[r²SCAN] Ru substituting for Ni at the coincidence interface of NiAl(110) with O-terminated α-quartz SiO2(0001), substituting on the most compressed Ni site, one solute atom per 1.74 nm², matched at 15:8 surface cells, rotated by 30°, SiO2 strained by 2.9% and 0.8% (remark: not checked against measurements; an idealized interface, with no sites tried inside the SiO2; the partner has distorted): E_seg relative to a substitutional site in bulk NiAl (negative if bound) = 0.02 eV
[r²SCAN] Ta substituting for Ni at the Σ3 (111)[1-10] symmetric tilt grain boundary in NiAl with the CsCl structure, solute concentration at the boundary of 1 atom/0.57 nm² (remark: not checked against measurements): segregation energy at the most stable site, relative to a substitutional site in bulk NiAl (negative = favorable segregation) = -0.72 eV
[r²SCAN] Ru substituting for Al at the coincidence interface of NiAl(110) with Ru(0001), one solute atom per 0.93 nm², matched at 8:15 surface cells, rotated by 30°, Ru strained by -0.2% and -2.2% (remark: not checked against measurements; an idealized interface, with no sites tried inside the Ru): segregation energy at the most stable site, relative to a substitutional site in bulk NiAl (negative = favorable segregation) = -0.27 eV
[RPBE] Cu substituting for Ni at the coincidence interface of NiAl(110) with N-terminated wurtzite AlN(000-1), one solute atom per 0.93 nm², matched at 8:11 surface cells, rotated by 12.4°, AlN strained by 3.7% and -2.7% (remark: not checked against measurements; an idealized interface, with no sites tried inside the AlN): segregation energy at the most stable site, relative to a substitutional site in bulk NiAl (negative = favorable segregation) = -0.53 eV
[r²SCAN] Ru substituting for Al at the coincidence interface of NiAl(110) with Si-terminated 3C-SiC(111), one solute atom per 1.16 nm², matched at 10:14 surface cells, rotated by 10.9°, SiC strained by 1.4% and -0.6% (remark: not checked against measurements; an idealized interface, with no sites tried inside the SiC): segregation energy at the most stable site, relative to a substitutional site in bulk NiAl (negative = favorable segregation) = -0.82 eV